## non-crystalline SiO₂ bearing 4.1 fluorine atoms per nm², etch step (*O)2SiF2 + HCl(g) → (*O)SiClF2 + *OH (HCl breaking the Si-O back bond), at the Si that starts bonded to F at 1.56, F at 1.58, O at 1.60 and O at 1.61 Å, whose 1.61 Å bond breaks, 1.45 nm² cell
r2SCAN+rVV10 results
remark: one patch of a glass that a learned potential made; one site of one small amorphous model; the surface is metastable, as it has a lower form
change in zero-point energy from the adsorbed reactant to the transition state: 0.00 eV
vibrational zero-point correction to the saddle-point energy relative to the infinitely separated reactants: 0.03 eV
zero-point energy correction to the adsorption energy prior to reaction: 0.03 eV
ZPE correction to the reaction energy (separated reactants → product): 0.11 eV

## gaseous SiH2(NMe2)2, name: bis(dimethylamino)silane
r2SCAN-D4//ωB97X-D3(BJ) results
remark: not checked against measurements
vertical ionization potential: 7.65 eV
AIE: 7.18 eV

## bare CoSi2(111), ending in a Si-Co-Si trilayer, surface Co atom (bonded to 7 Si, and to Ge of the adsorbate; 0.4 Å below the adsorbate-free surface's top heavy atom) beside reacted GeCl4 (split into Cl3Ge (on Co and Si) and Cl (on Co and Si)), coverage 0.91 per nm²
r2SCAN ΔSCF on r2SCAN+rVV10 geometries results
remark: its lab check passed, but had no case like this; its calibration, in a metal, may not carry over; other products may be lower
Co 2p3/2 binding energy (referenced to the Fermi level, calibrated to one measured line): 778.71 eV

## amorphous Si3N4 with 4.3 NH2 and 4.3 NH per nm², carrying the product of Ru(dmbd)(CO)3 → Ru(dmbd)(CO)2* + CO, reaction Ru(dmbd)(CO)2* + H2 → Ru(dmbd)(CO)2(H2) (which leaves the surface), 1.16 nm² cell
ωB97M-V//r2SCAN+rVV10 results
remark: not checked against measurements; its edge-sharing tetrahedra may be unusually reactive; one patch of a glass that a learned potential made; the slab has a lower form
activation barrier from the adsorbed state: 1.08 eV
transition-state energy referenced to the reactants at infinite separation: 0.98 eV
adsorbed-product state energy with respect to the isolated reactants: 0.24 eV
ΔE, separated reactants → separated products: 0.95 eV
energy cost of desorbing the volatile by-product: 0.71 eV

## clean Ru(0001) surface, reaction HfCp(OMe)3 → C8H13HfO3* + H* (by C-H scission; HfCp(OMe)3 = (cyclopentadienyl)trimethoxohafnium) at a full inhibitor layer of butanethiol (bound by BuSH → C4H9S* + ½ H2; 5.7 per nm²), less one molecule per cell,, 1.57 nm² cell, gas at 10 Pa
transition-state theory on rev-vdW-DF2//r2SCAN+rVV10 results
remark: not checked against measurements; an unconfirmed saddle; with estimated vibrations
Arrhenius activation energy of the surface reaction starting from the adsorbed state at 250 °C: 1.37 eV
decadic logarithm of the rate coefficient in s⁻¹ for reaction out of the adsorbed state at 250 °C: -4.8
lg(k_rev/s⁻¹), T = 250 °C: 6.4
log10 γ (γ = reaction probability per collision) at 250 °C: -19.0

## monoclinic ZrO₂, space group P21/c, doped with indium (6.25% of cation sites) and containing 1.56% compensating oxygen vacancies, stress-free, one quasi-random Zr30In2O63 cell
DFT-r2SCAN results
remark: not checked against measurements
average ion-clamped dielectric constant ε∞: 4.80

## Si(100)-(2×1), with one OH and one H on each dimer, and every OH on the same side of the row, band of the umbrella of CH3 bonded to N (3 modes per cell) at the reacting site after the step O-H* + Hf(NEtMe)4 → O-Hf(NEtMe)3* + HNEtMe, 1.2 nm² cell
DFT-PBEsol results
remark: not checked against measurements; the product may have lower forms
integrated IR absorption intensity per cell, polarised along the surface normal: 0.7 km/mol

## clean C54-TiSi₂(001), surface Si atom (bonded to Si and 4 Ti, and to O and Mo of the adsorbate; 0.1 Å below the adsorbate-free surface's top heavy atom) beside intact adsorbed MoO2Cl2, coverage 0.64 per nm²
r2SCAN ΔSCF on r2SCAN+rVV10 geometries results
remark: its lab check passed, but had no case like this; the thin slab distorts; the surface is metastable, as it has a lower form; partly dissociated, with a bond stretched by over 18%; at best metastable, as a reacted form is lower
Si 2p3/2 binding energy (referenced to the Fermi level, calibrated to one measured line): 99.55 eV
Si 2p3/2 BE shift from the substrate signal: 0.57 eV
ΔBE_initial(Si 2p3/2) vs. substrate peak: 0.35 eV
final-state (screening) contribution to the Si 2p3/2 binding energy shift from the substrate line: 0.22 eV

## monoclinic InGaZnO₄ (P2/m, no. 10), Al–vacancy defect pair (Al_Ga–V_In), Ga and Zn ordered in rows, charge -3, on the In site with 6 O at 2.15 to 2.21 Å, atom: Al with 5 O at 1.78 to 2.13 Å, part of the defect
PBEsol ΔSCF on r2SCAN geometries results
remark: such values missed their lab check, which had only other elements
Al 2p binding energy minus that of aluminum substituting for gallium in charge state 0: -0.93 eV

## I_ad on the Ni/Si-terminated (111) facet of NiSi
optB88-vdW//rev-vdW-DF2 results
remark: the same calculation in rev-vdW-DF2 missed its lab check on binding energies
Gibbs adsorption energy within the harmonic approximation at 200 °C and 10 Pa: -1.81 eV
Gibbs adsorption energy within the harmonic approximation at 300 °C and 10 Pa: -1.61 eV
Gibbs adsorption energy within the harmonic approximation at 400 °C and 10 Pa: -1.40 eV

## amorphous Si₂₈B₆P₄O₇₅ (BPSG, 3 B : 2 P : 14 Si), reaction B-O + HF → B-F + H-O of one molecule with one B-O bond, at one 1.35 Å bond picked as typical, with the attacked B bonded to 3 O, and the leaving O to 1 B and 1 Si at an angle of 142° to the bond
r2SCAN on r2SCAN+rVV10 geometries results
remark: barely checked against measurements; the glass is a bond-switching model; probably about 0.2 eV too low, to judge by coupled cluster on molecules; the highest of 2 saddles
energy of the transition state with respect to the separated reactants (free molecule and glass): 0.89 eV
barrier to reaction from the molecule's energetically most favourable state beside the bond: 1.22 eV

## gaseous OsO2Cl2, name: dichlorodioxoosmium
PBE0-D3(BJ)//ωB97X-D3(BJ) results
remark: not checked against measurements
vertical ionization potential: 9.93 eV
AIE: 9.60 eV
vertical EA: 2.39 eV
adiabatic electron affinity EA_ad: 2.82 eV
anion vertical electron detachment energy (VEDE): 3.14 eV

## cubic Mo (Im-3m, no. 229), surface step with line direction [010] on the (100) plane, unreconstructed, one layer high, from the vicinal (301) surface with terraces 4.7 Å wide
LDA on rescaled PBEsol geometries results
remark: such dipoles came out smaller than the few measured ones
step-induced dipole moment μ per edge repeat (μ > 0 lowers the work function): 0.015 D

## the first intermediate in the aqueous cleavage of the Zn-O bond of Zn(OH)(H2O)2-OZn(OH)(H2O)2 (a cluster model of an oxide of In, Ga, Zn or Sn, such as IGZO or ITO) by two HF, 3 further explicit waters, etchant at 1 mol/L, its parts already together, a path on which the metal first binds the new group; at this point: with the bond whole and a new group other than water on the metal
B3LYP-D4/C-PCM results
Zn–O_LG distance (LG: leaving group): 2.001 Å
new Zn–F bond length: 1.912 Å
angle between the newly bound group and the leaving group at the reaction center: 111 deg

## bare TiN(100), reaction EtSH → SEt* + H* (by S-H scission, on the surface's metal atoms; EtSH = ethanethiol), 1.16 nm² cell
r2SCAN+rVV10 results
remark: this method missed its lab check on barriers; a structure isn't fully relaxed
activation barrier from the adsorbed state: 0.60 eV
transition-state energy referenced to the reactants at infinite separation: -0.25 eV

## beta-Ga₂O₃, Ar in an interstitial position, with the pure elements as reservoirs
r2SCAN with HSE06 band edges results
remark: a lower state may be missing; not checked against measurements
ΔHf (EF = E_VBM + Eg/2): 6.66 eV
thermodynamically stable charge state at EF = E_VBM + Eg/2: 0.00 e